Formula, Space group, Case, Theory, Remark, Highest Γ-point phonon frequency [cm⁻¹]
spinel CdIn2O4, "Fd-3m, No. 227", -, r2SCAN+D4, without LO-TO splitting, 609
cubic Laves phase Pd2Sr, -, -, r²SCAN, without LO-TO splitting, 211
tetragonal SSeSn3Te, "I4mm, No. 107", -, PET-OMat-S (machine-learned potential), without LO-TO splitting, 183
ordered AlTe0.5Se0.5, -, two-dimensional crystal, r²SCAN, without LO-TO splitting, 447